DFT results

Crystal & System & Method & Remark & Thermochemical onset at 0 K [eV] \\
\hline
gas-phase DI channel e⁻ + BF$_2$(NH$_3$) → 2e⁻ + BF(NH$_3$)⁺ + F & - & ωB97M-V//ωB97X-D3(BJ) & not checked against measurements & 12.64 \\
gas-phase dissociative ionization e⁻ + RuMeF2 → RuMeF⁺ + F + 2 e⁻ & - & B2GP-PLYP-D3(BJ)//ωB97X-D3(BJ) & not checked against measurements & 13.17 \\
MoF$_2$Cl$_3$ + F⁺ + 2e⁻ channel in the electron ionization of gas-phase MoF$_3$Cl$_3$ & - & ωB97M-V//ωB97X-D3(BJ) & not checked against measurements & 20.20 \\
gas-phase electron-impact dissociative ionization e + ZrF$_4$(NH$_3$) → ZrF$_4$⁺ + NH$_3$ + 2e & - & ωB97M-V//ωB97X-D3(BJ) & not checked against measurements & 14.76 \\
gas-phase ion-pair formation e⁻ + MoCl3(NEtMe) → MoCl3⁻ + NEtMe⁺ (rearranged) + e⁻ & - & B2GP-PLYP-D3(BJ)//ωB97X-D3(BJ) & not checked against measurements & 5.90 \\
the gas-phase dissociative electron attachment e⁻ + SnMe(NMe2)2 → SnMe(NMe2)⁻ + NMe2 & - & ωB97M-V//ωB97X-D3(BJ) & not checked against measurements & 0.57 \\
gas-phase dissociative electron attachment e⁻ + SnH3Ph → SnH2Ph⁻ + H & - & ωB97M-V//ωB97X-D3(BJ) & not checked against measurements & 1.19 \\
BF + Cl⁺ + 2e⁻ channel in the electron ionization of gas-phase BFCl & - & CCSD(T)//ωB97X-D3(BJ) & not checked against measurements & 15.60 \\
gas-phase dissociative electron attachment e⁻ + AlH(OiPr) → AlH⁻ + OiPr & - & ωB97M-V//ωB97X-D3(BJ) & not checked against measurements & 3.26 \\
TiCl$_3$⁻ formation by electron attachment to gas-phase TiCl$_4$ with loss of a neutral chlorine atom & - & B2GP-PLYP-D3(BJ)//ωB97X-D3(BJ) & not checked against measurements & 2.01 \\
the gas-phase dissociative electron attachment e⁻ + BiOCl → BiCl + O⁻ & - & B2GP-PLYP-D3(BJ)//ωB97X-D3(BJ) & not checked against measurements & 2.16 \\
gas-phase dissociative ionization e⁻ + AlMe2(SiMe3) → AlMe(SiMe3)⁺ + CH3 + 2 e⁻ & - & ωB97M-V//ωB97X-D3(BJ) & not checked against measurements & 9.02 \\
the gas-phase ion-pair formation e⁻ + Si(NiPr2) → Si⁻ + NiPr2⁺ (rearranged) + e⁻ & - & r²SCAN-D4//ωB97X-D3(BJ) & not checked against measurements & 7.47 \\
gas-phase dissociative ionization e⁻ + GaCl(NEtMe) → GaCl⁺ + NEtMe + 2 e⁻ & - & ωB97M-V//ωB97X-D3(BJ) & not checked against measurements & 10.65 \\
gas-phase dissociative electron attachment e⁻ + HfF(NMe2)2 → Hf(NMe2)2 + F⁻ & - & B2GP-PLYP-D3(BJ)//ωB97X-D3(BJ) & not checked against measurements & 3.36 \\
InCl + Cl⁺ + 2e⁻ channel in the electron ionization of gas-phase InCl$_2$ & - & CCSD(T)//ωB97X-D3(BJ) & not checked against measurements & 14.66 \\
gas-phase ion-pair formation e⁻ + NHMe → NMe⁺ (rearranged) + H⁻ + e⁻ & parent molecule: methylaminyl radical & ωB97M-V//ωB97X-D3(BJ) & not checked against measurements & 10.37 \\
the gas-phase ion-pair formation e⁻ + AlF3(OMe2) → AlF2(OMe2)⁺ + F⁻ + e⁻ & - & PBE0-D3(BJ)//ωB97X-D3(BJ) & not checked against measurements & 9.77 \\
gas-phase dissociative electron attachment e⁻ + Et2O → CH3CH2OCH2CH2⁻ (as loosely held pieces) + H & parent molecule: diethyl ether & B2GP-PLYP-D3(BJ)//ωB97X-D3(BJ) & not checked against measurements & 3.11 \\
gas-phase ion-pair formation e⁻ + SiMe3(OEt) → SiMe2(OEt)⁺ + CH3⁻ + e⁻ & - & PBE0-D3(BJ)//ωB97X-D3(BJ) & not checked against measurements & 9.84 \\
the gas-phase dissociative ionization e⁻ + i-Si4H10 → Si(SiH3)3 + H⁺ + 2 e⁻ & - & CCSD(T)//ωB97X-D3(BJ) & not checked against measurements & 17.17 \\
gas-phase DEA reaction e⁻ + FeS → Fe⁻ + S & - & PBE0-D3(BJ)//ωB97X-D3(BJ) & not checked against measurements & 3.15 \\
the gas-phase dissociative ionization e⁻ + Pt(CO)3 → Pt(CO)2 + CO⁺ + 2 e⁻ & - & B2GP-PLYP-D3(BJ)//ωB97X-D3(BJ) & not checked against measurements & 15.01 \\
gas-phase dissociative electron attachment e⁻ + PH(OMe) → PH + OCH3⁻ & - & CCSD(T)//ωB97X-D3(BJ) & not checked against measurements & 1.78 \\
gas-phase dissociative electron attachment e⁻ + SiH2(SMe) → SiH(SMe) + H⁻ & - & PBE0-D3(BJ)//ωB97X-D3(BJ) & not checked against measurements & 1.70 \\
gas-phase dissociative ionization e⁻ + TeMe → Te⁺ + CH3 + 2 e⁻ & - & r²SCAN-D4//ωB97X-D3(BJ) & not checked against measurements & 11.16 \\
gas-phase dissociative electron attachment e⁻ + ZnH(SMe) → Zn(SMe) + H⁻ & - & CCSD(T)//ωB97X-D3(BJ) & not checked against measurements & 2.62 \\
gas-phase dissociative electron attachment e⁻ + SeCl(OEt) → Se(OEt)⁻ + Cl & - & CCSD(T)//ωB97X-D3(BJ) & not checked against measurements & 0.76 \\
gas-phase ion-pair formation e⁻ + Si(OEt) → Si⁻ + OEt⁺ (rearranged) + e⁻ & - & ωB97M-V//ωB97X-D3(BJ) & not checked against measurements & 9.53 \\
gas-phase ion-pair dissociation e⁻ + SiH$_2$(NCO) → SiH(NCO)⁺ + H⁻ + e⁻ & - & r²SCAN-D4//ωB97X-D3(BJ) & not checked against measurements & 10.65 \\
gas-phase DI channel e⁻ + TaFCl → 2e⁻ + TaF⁺ + Cl & - & ωB97M-V//ωB97X-D3(BJ) & not checked against measurements; a ground state's spin is unsure & 12.56 \\
gas-phase dissociative electron attachment e⁻ + ScEtCl2 → ScEtCl + Cl⁻ & - & ωB97M-V//ωB97X-D3(BJ) & not checked against measurements & 1.80 \\